Calculated properties

When Si: silicon with 2 Pd and 1 H added, in charge state +1, structure 4565ec is calculated with r2SCAN meta-GGA, the energy relative to the starting structure is -0.33 eV.
When a H(i) center in PrThAl4 in P6/mmm is calculated with r2SCAN meta-GGA (remark: 4f moments left out), the binding energy of a single interstitial H atom is 0.47 eV, the relaxation volume of one H interstitial is -2.4 Å3 and the change in total magnetic moment of the cell on adding one H atom is 0.00 μB.